tetragonal AgRu2Co in P4/mmm (cell parameters taken from CoRu2Cu) was studied in BLYP+SOC, where its near-Fermi-level density of states (DOS, window half-width ≈ 0.2 eV) equals 1.173 states/eV per atom, its largest single-site spin moment (m_max) equals 0.541 Bohr magnetons and its largest orbital moment magnitude on any atom equals 0.017 Bohr magnetons. trigonal NiRbO6I in P312 (at a pressure of 6 GPa) was studied in HSE06, where its calculated band gap Eg equals 3.35 eV. Within SOGGA11, orthorhombic Ga4Zr3 in Immm is found to have a mean atomic volume of 19.6 Å³/atom. rhombohedral Tl2CaSe2O8 in R-3m was studied in vdW-DF-cx (remark: doubtful: it includes the strain energy of another functional's geometry), where its enthalpy of formation equals -1.04 eV atom⁻¹. monoclinic Ni4Fe2SeS3 in Cm was studied in PBEsol+DMFT, where its calculated band gap Eg equals 0.00 eV. Within PBEsol, rhombohedral BiCuRb2Cs3Sb in R3m is found to have a me* of 0.17 m_e. Within HSE06, tetragonal CuRuMg2 in P4/mmm is found to have a mean atomic volume of 14.9 Å³/atom. Within SCAN, rhombohedral BiAg2LiCl6 in R3 (remark: doubtful) is found to have a hole eff. mass (directional harmonic avg.) of 2.360 m_e. Ta8W in I4/mmm (+5.4% shear strain between [100] and [001]) was studied in PBEsol, where its near-Fermi-level density of states (DOS, window half-width ≈ 0.2 eV) equals 1.200 states/eV per atom, its ΔE vs. the undeformed cell equals 12.82 meV per atom and its shear stress equals 4.139 GPa. monoclinic V2Ti3N4 in C2/m was studied in PBEsol, where its incompressibility equals 255 GPa. monoclinic C5FeSe5 in C2/c ((100)-plane biaxial strain: +1%) was studied in DD-RSH-CAM, where its calculated Eg (direct) equals 2.887 eV. Within HISS, rhombohedral ZnNi2AgSc4 in R-3m is found to have a mean atomic volume of 17.6 Å³/atom.